DFT results

PBEsol gives the Al_Co defect (site 6 of 8) in trigonal Ru2Co4Cu (space group P3m1) (4.17% Al) a density of states within about 0.4 eV of the Fermi level of 1.046 states/eV per atom, a spin polarisation near the Fermi level of -27.99 %, a net spin moment of the cell of 33.34 μB and a largest spin moment on one atom of 1.683 μB.

PBEsol predicts that tetragonal Pt5ZnAs (space group P4/mmm) has a density of states within about 0.4 eV of the Fermi level of 0.466 states/eV per atom.

LDA gives hexagonal Co5Ni (space group P-62m) a net moment of 1.39 μB/atom.

HSE06 gives C14 Laves phase ScTc2 (remark: doubtful: it includes the strain energy of another functional's geometry) an energy of formation of -0.36 eV/atom.

r²SCAN+D3(BJ) gives a sheet of TiSnPtS6 (space group R3) (4 layers) a mean distance to the nearest neighbour of 2.410 Å, a height between the outermost atoms of 20.09 Å and a mean spacing of the layers of 5.772 Å.

r2SCAN predicts that the (101) surface plane of tetragonal BaGd2PdO5 (space group P4/mbm) (8.7 Å film) has a largest spin moment on one atom of 6.915 μB.

HSE06 gives the Cl_F defect in cubic Fr2RbLuF6 (space group Fm-3m) (1 in 18) a calculated widest gap near the Fermi level of 6.738 eV and a calculated gap between filled and empty levels of 6.738 eV.

PET-MAD-S 1.6 (machine-learned potential) gives the (101) surface plane of tetragonal Zr4PtSi (space group P4/mcc) (8.3 Å film) a surface energy of 1.90 J/m2.